Calculated properties

A (111) slab of Cr (≈7 Å thick, Cr → Mn substitution at the outermost Cr sites) was studied in r2SCAN (remark: doubtful), where its net spin moment equals 0.4 μB/atom.